Computed values

Within HSE06-D3(BJ)//r²SCAN+rVV10, the reaction N-AlMe(OiPr)* + N → N-AlMe(OCMe2)* + NH (hydrogen abstraction by a radical; following N-H* + AlMe2(OiPr) → N-AlMe(OiPr)* + CH4; the grafted Al is bonded to one N and one NH2 of the surface) on AlN(10-10), with one NH2 on each top Al and one H on each top N (0.93 nm² cell) (remark: not checked against measurements; no other adsorption site was searched) is found to have an adsorption energy before reaction (negative if bound) of -0.09 eV. Within rev-vdW-DF2, the BF/Rh(111) adsorption system (remark: this method missed its lab check) is found to have a formation energy (against BH3(g), HF(g) and H2(g)) of -3.19 eV. Within rev-vdW-DF2//r²SCAN+rVV10, the etch step (*NH)(*O)2SiF + HF(g) + NH3(g) → (*NH)(*O)SiF2 + *OH + NH3(g) (HF breaking the Si-O back bond, with NH3 as the proton's relay; NH in place of one of the site's O neighbours) on OH-terminated SiO2(101) (α-cristobalite, single silanols, 4.9 OH nm⁻²) (simulation cell of 1.63 nm²) (remark: r2SCAN+rVV10 missed its lab check on barriers; a barrierless path may exist; a better way to the gas may need less; a lower adsorbed state, with the proton already passed, may exist; the saddle may be that of another motion) is found to have an overall barrier (largest rise from any state to a later one, desorption included) of 1.73 eV. Within ωB97M-V without VV10//ωB97X-D3(BJ), gaseous Si(NEt2)(OMe)3 (name: (diethylamino)trimethoxysilane) (remark: not checked against measurements) is found to have a mean static electronic polarizability of 19.2 Å³. SiCl3F surface species on a NiSi2(111) slab with silicon termination was studied in detailed balance with unit sticking on r²SCAN+rVV10//rev-vdW-DF2 (remark: the same calculation in rev-vdW-DF2 missed its lab check on binding energies), where its log10 of the desorption rate constant in s⁻¹ (200 °C) equals 12.4, its log10 of the desorption rate constant in s⁻¹ (300 °C) equals 12.9 and its log10 of the desorption rate constant in s⁻¹ (400 °C) equals 13.3. Within DFT-r2SCAN, an In atom (bonded to 6 O; 3.49 Å from the defect) at an O vacancy holding two H (charge +2; as one H on metal and a hydroxyl; the missing O was bonded to 3 Zn; nearest metals Zn at 1.8 Å, Zn at 2.2 Å, Zn at 2.5 Å, Zn at 3.2 Å and In at 3.7 Å) in amorphous InGaZnO4 (cooled at 270 K/ps) (remark: not checked against measurements; a learned potential made the glass; without the cell's charged background, about 0.2 eV higher per unit of positive charge; with the core hole its sign may differ) is found to have an initial-state In 1s binding-energy shift (relative to its element's mean in the defect-free film) of -0.02 eV and an initial-state In 1s binding-energy shift (relative to the same atom without the defect) of 0.17 eV. Within LAK on r²SCAN geometries, a Zn atom (neighbours O at 1.93, 1.96, 2.03 and 2.17 Å; nearest metal Zn at 3.02 Å; 4.6 Å from the defect) at an O vacancy (charge +1; the missing O was bonded to 4 Zn; nearest metals Zn at 1.8 Å, Zn at 2.0 Å, Zn at 2.1 Å, Ga at 2.9 Å and Zn at 3.0 Å) in amorphous Ga-Zn mixed oxide with a molar Ga-to-Zn ratio of 1:2 (remark: a learned potential made the glass; this form is never the stable one in HSE06) is found to have a net s spin on the atom (in its PAW sphere) of 0.003 electrons, a net p spin on the atom (in its PAW sphere) of 0.002 electrons and a net d spin on the atom (in its PAW sphere) of 0.002 electrons. The initial uptake of bis(ethylbenzene)molybdenum after the inhibitor 3-hexyne (100 Pa; a layer with a one-molecule gap in each cell wherever it stays) on bare TiN(100) versus amorphous SiO2 with 4.1 OH per nm² (precursor at 10 Pa) was studied in transition-state theory on optB88-vdW//r²SCAN+rVV10 (no better than guessing on published processes) (remark: r2SCAN+rVV10 missed its lab check on sticking probabilities; first steps on ideal surfaces, not a film's selectivity; one patch of a glass that a learned potential made; the limits are for a further step that takes 1 s or no time; the slab has a lower form; this approach missed its lab check on selectivity; uptake on SiO2 is rough; uptake on TiN(100) is rough), where its lower limit of log10 of the uptake rate on TiN(100) over that on SiO2 (150 °C) equals -8.6, its lower limit of log10 of the uptake rate on TiN(100) over that on SiO2 (250 °C) equals -6.0, its lower limit of log10 of the uptake rate on TiN(100) over that on SiO2 (350 °C) equals -5.0, its upper limit of log10 of the uptake rate on TiN(100) over that on SiO2 (150 °C) equals -5.4, its upper limit of log10 of the uptake rate on TiN(100) over that on SiO2 (250 °C) equals -1.7 and its upper limit of log10 of the uptake rate on TiN(100) over that on SiO2 (350 °C) equals 0.8. the gas-phase ion-pair formation e⁻ + ZrCpCl3 → ZrCpCl2⁺ + Cl⁻ + e⁻ was studied in ωB97M-V//ωB97X-D3(BJ) (remark: not checked against measurements), where its thermochemical threshold energy at 0 K equals 8.02 eV. Within DD-RSH-CAM, Ge_S in 1T-HfS2 (P-3m1) is found to have a transition level above valence band (0/-1) of 1.53 eV and a transition level below conduction band (0/-1) of 0.51 eV. A vacancy of Si in diamond cubic Si (Fd-3m) (in its lowest form at each charge) was studied in DFT-HSE06, where its relaxation volume (charge +1, Fermi level at the valence band top) equals -9.4 Å³, its relaxation volume (charge +1, Fermi level at the conduction band bottom) equals -12.3 Å³, its slope of the formation energy with tensile biaxial strain in the (001) plane (charge +1, Fermi level at the valence band top, minimum over orientations) equals 40 meV/%, its slope of the formation energy with tensile biaxial strain in the (001) plane (charge +1, Fermi level at the valence band top, maximum over orientations) equals 138 meV/%, its slope of the formation energy with tensile strain under uniaxial stress along [110] (charge +1, Fermi level at the valence band top, minimum over orientations) equals -3 meV/% and its slope of the formation energy with tensile strain under uniaxial stress along [110] (charge +1, Fermi level at the valence band top, maximum over orientations) equals 115 meV/%. wurtzite GaN with Mg on 6.25% of the cation sites and compensating vacancies on 2.08% of the N sites (stress-free, one quasi-random Ga45Mg3N47 cell) was studied in DFT (LDA) (remark: the same calculation in r2SCAN+rVV10 missed its lab check), where its optical permittivity perpendicular to c equals 5.90 and its optical permittivity along c equals 6.16. Within ωB97X-D3(BJ), the first-order saddle point along the gas-phase silylation pathway from SnCl4 + SiH4 to Sn(SiH3)Cl3 + HCl (singlet PES) is found to have a Sn-Cl distance (breaking bond) of 2.61 Å, a Sn-Cl Mayer bond order (breaking bond) of 0.57, a H-Si distance (breaking bond) of 1.79 Å, a H-Si Mayer bond order (breaking bond) of 0.36, a Sn-Si distance (forming bond) of 2.79 Å and a Sn-Si Mayer bond order (forming bond) of 0.53. Within rev-vdW-DF2 on r²SCAN+rVV10 geometries, one Au atom on a free-standing octahedral (1T) PtSe2 monolayer missing one Se atom from the upper face and a nearest Se atom from the lower face (remark: not checked against measurements; leaving the opening costs more) is found to have a barrier to pass through the sheet from where it lands of 1.82 eV. Ta-substituted SnO2 (P42/mnm, Sn-site dopant fraction x = 6.25%, N_Ta = 1.7×10²¹ cm⁻³) (periodic charge-neutral doping, pristine r2SCAN lattice constants, SOC not included) was studied in DFT-r2SCAN (remark: not checked against measurements; the mass is rough, as the band is strongly mixed), where its band velocity relative to the undoped band's (corrected for the array's band folding, at the Fermi surface) equals 0.71. the aqueous equilibrium [TeCl(OH)3(H2O)2] + Cl⁻ + H⁺ ⇌ [TeCl2(OH)2(H2O)] + 2 H2O was studied in PBE0-D3(BJ)/SMD//B3LYP-D4 with no outer waters and a literature proton hydration energy (remark: not checked against measurements, and ωB97M-V/SMD's mean absolute error on binding constants is 8.1 log units), where its log10 of the equilibrium constant at 25 °C equals 9.4.